Q: What does BEEF-vdW give for orthorhombic Cu₃In [Pmmn, orthorhombic]?
A: The volume per atom is 15 Å³ per atom.